DFT results

Task: estimate the a collision-limit estimate on ωB97M-V//PBE0-D3(BJ) result for the gas-phase reaction SnCl2(NH3) → SnCl2 + NH3 (remark: not checked against measurements).
Answer: maximum possible log10 k∞ at 200 °C, k∞ in s⁻¹ 7.0, maximum possible log10 k∞ at 300 °C, k∞ in s⁻¹ 8.7 and maximum possible log10 k∞ at 400 °C, k∞ in s⁻¹ 9.9